Simulation summary

* CH7N7O4 (Pc), -2% biaxial strain in the (001) plane: LDA (remark: doubtful) average electron effective mass 6.39 m_e
* hexagonal InCuAl<sub>2</sub>O<sub>4</sub> (P-6m2, No. 187), -0.75% axial strain in the [11-20] direction: PET-MAD-S 1.6 (machine-learned potential) (remark: without LO-TO splitting) highest phonon wavenumber at q = 0 (without LO–TO splitting) 776 cm^-1
* tetragonal LaRuMnSi<sub>2</sub> (I-4m2, No. 119): r2SCAN ΔE<sub>f</sub> -0.78 eV/atom
* Fe2Al3 (P-3m1), on the lattice of Fe2Ga3: r2SCAN (remark: doubtful) orbital moment of the most magnetic element 0.059 μB